Calculated properties

Within SevenNet-l3i5 (machine-learned potential), a (110) slab of cubic NbRu2Al (Fm-3m) (8.7 Å thick film) is found to have a surface energy of 2.25 J/m².
Within WC, Cr replacing Sn (Cr_Sn) in triclinic Cd2Sn2GeO8 (P-1) (on 1 of 4 sublattice sites) (remark: doubtful: it includes the strain energy of another functional's geometry) is found to have a substitution energy of -1.36 eV.
The (100) surface of Si5C (I-4m2) (3.6 Å film, hydrogen-capped) was studied in PBEsol+D3(BJ), where its ionization potential equals 4.33 eV.
trigonal In2AlAs3 (P3m1) was studied in PBE, where its volume equals 27.3 Å³ per atom.
Within PBE, a (001) slab of ullmannite-type NiSbSe (12.1 Å thick film) is found to have a density of states within about 0.2 eV of the Fermi level of 0.465 states/eV per atom.
A (10-10) slab of wurtzite zinc sulfide (13.1 Å thick film) was studied in LDA, where its surface energy equals 0.60 J/m².
Within r2SCAN, Ca3S2Se (P-6m2) is found to have a lattice constant a of 4.035 Å, a lattice constant c of 10.38 Å, a density of 2.988 g/cm³, a mean distance to the nearest neighbour of 2.876 Å and a shortest distance between two atoms of 2.850 Å.
Within rev-vdW-DF2, P substituting for S in Nb2CS2 (R-3m) (1 in 14) is found to have a substitution energy of 1.64 eV.
Pb replacing Hf (Pb_Hf) (site 1 of 2) in orthorhombic Hf3ZrN4 (Imm2) (8.33% Pb-doped) was studied in LDA, where its density of states within about 0.4 eV of the Fermi level equals 0.253 states/eV per atom.
A slab cut parallel to the (111) plane of Rb2SbCl6 (≈12 Å thick, Rb → K substitution at the outermost Rb sites) was studied in WC, where its work function equals 5.26 eV.
A (001) slab of tetragonal rutile tin dioxide (9.7 Å thick film) was studied in PBE, where its electron affinity equals 6.00 eV. Experimentally, SnO2 (P42/mnm) has an electron affinity of 4.8 eV.
tetragonal NbBi (I41md) was studied in PBE, where its lattice constant a equals 3.848 Å, its lattice constant c equals 12.53 Å, its density equals 10.81 g/cm³, its mean distance to the nearest neighbour equals 2.886 Å and its shortest distance between two atoms equals 2.886 Å.
A (110) slab of bct tin (I4/mmm) (5.0 Å thick film) was studied in PBE, where its density of states within about 0.2 eV of the Fermi level equals 0.426 states/eV per atom.
Within PBE, Ga replacing Al (Ga_Al) in tetragonal NiCuAl2 (P4/mmm) (12.5% Ga-doped) is found to have a density of states within about 0.4 eV of the Fermi level of 0.250 states/eV per atom.
Within AM05, a (11-20) slab of trigonal SnGe2Se3 (P3m1) (6.0 Å thick film) is found to have an ionization potential of 4.54 eV.
Within r2SCAN, the (010) surface of TiPtSi2 (Pmc21) (4.7 Å film) (remark: doubtful: it includes the strain energy of another functional's geometry) is found to have a surface energy of 1.27 J/m².
A neutral Ge vacancy (site 3 of 3) in a sheet of GeP (36-atom cell) was studied in HSE06 (remark: doubtful), where its ionization potential equals 5.52 eV.
Within WC, Ag (silver) is found to have a density of states within about 0.4 eV of the Fermi level of 0.279 states/eV per atom.
Within PBEsol, a (100) slab of tetragonal Y2Pd2Pb (P4/mbm) (11.6 Å thick film) is found to have a work function of 3.13 eV.
A (11-20) slab of trigonal Pb2SnS2Se (P3m1) (4.3 Å thick film) was studied in LDA, where its computed band gap equals 1.33 eV.
Si replacing In (Si_In) (site 1 of 2) in rhombohedral In2Al3Sb5 (R3m) (12.5% Si-doped) was studied in PBEsol, where its lattice constant a equals 4.448 Å, its lattice constant c equals 54.35 Å, its mean distance from the doped site to its 4 nearest neighbours equals 2.631 Å and its change in volume per atom equals -0.643 %.
Within PET-MAD-S 1.6 (machine-learned potential), the (110) surface of WP2 (C2/m) (8.7 Å film) is found to have a surface energy of 1.44 J/m².
A (001) film of GdSb (about 9 Å thick, with Y for the outermost Gd) was studied in LDA, where its mean distance to the nearest neighbour equals 3.006 Å, its height between the outermost atoms equals 6.258 Å and its distance from a replaced site to the nearest atom of the rest of the film equals 2.948 Å.
Sn replacing Bi (Sn_Bi) in monoclinic scheelite bismuth vanadate (on 1 of 4 sublattice sites) was studied in WC (remark: doubtful: the moment doesn't fit the electron count, so bands are partly filled on this k-mesh), where its net spin moment of the cell equals 0.826 μB and its largest spin moment on one atom equals 0.219 μB.